## 4H-SiC (space group P63mc), B on C's site next to vanadium (V, which isn't a vacancy) on Si's site, in its lowest form at each charge
HSE results
remark: not checked against measurements
relaxation volume of the defect with charge -1, electron chemical potential at the VBM: 8.3 Å3
ΔV<sub>rel</sub> (q = -1, E<sub>F</sub> = E<sub>C</sub>): 7.9 Å3
dE_f/dε_∥ ((001) biaxial strain, tension positive, charge state -1, E<sub>F</sub> = E<sub>VBM</sub>): -265 meV/%
lowest slope of formation energy vs. tensile strain among defect orientations, uniaxial stress along [100], charge -1, Fermi level at the valence band maximum: -110 meV/%
formation energy change per unit tensile strain under [100] uniaxial stress, highest value over orientations, q = -1, E<sub>F</sub> at the valence band maximum: -95 meV/%